Computed values

K2NiF4-type ZrSr₂O₄ was studied in r²SCAN, where its electric field gradient (EFG) Vzz at strontium nuclei equals -7.53 ×10²¹ V/m², its (Vxx − Vyy)/Vzz at the Sr site equals 0.00, its magnitude of e²qQ/h at the Sr site equals 55.5 MHz, its highest Sr NQR frequency equals 9.26 MHz, its electric field gradient (EFG) Vzz at zirconium nuclei equals 1.17 ×10²¹ V/m² and its (Vxx − Vyy)/Vzz at the Zr site equals 0.00.